Computed values

compound	system	theory	remark	zinc-67 quadrupolar coupling C_Q [MHz]	EFG asymmetry parameter η
a-InGaZnO4 model prepared by cooling at 3 K/ps	Zn atom (neighbours O at 1.97, 2.05, 2.14 and 2.32 Å; H at 1.65 Å; nearest metal Zn at 2.70 Å; 1.65 Å from the defect) at interstitial H (charge -1; as H on metal; nearest metals Zn at 1.6 Å, Zn at 1.8 Å, Ga at 3.0 Å, Zn at 3.4 Å and Zn at 3.4 Å)	r2SCAN	such values missed their lab check; a learned potential made the glass; usually not the lowest form at this charge; includes a lasting rearrangement of the glass	20.7	0.67
amorphous In-Ga-Zn oxide (In:Ga:Zn = 1:1:4)	Zn atom (with a share of the trapped electrons; neighbours O at 1.91, 2.01 and 2.04 Å; nearest metal Ga at 2.50 Å; 3.28 Å from the defect) at interstitial H (charge -1; as a hydroxyl; nearest metals Zn at 2.5 Å, Zn at 2.5 Å, Zn at 2.5 Å, Zn at 2.6 Å and Zn at 3.1 Å)	r2SCAN	such values missed their lab check; a learned potential made the glass; metals trap two of the electrons, and in HSE06 such forms are almost never as stable as charge +1; the sign means little, as η is near 1	-11.3	0.89
amorphous In-Zn-O with In:Zn = 1:3	Zn atom (bonded to 4 O; 3.47 Å from the defect) at an O vacancy holding one H (charge +1; as H on metal; the missing O was bonded to 1 In and 3 Zn; nearest metals Zn at 1.7 Å, In at 2.1 Å, Zn at 2.2 Å, Zn at 2.5 Å and Zn at 3.1 Å)	r2SCAN	such values missed their lab check; a learned potential made the glass	-17.6	0.56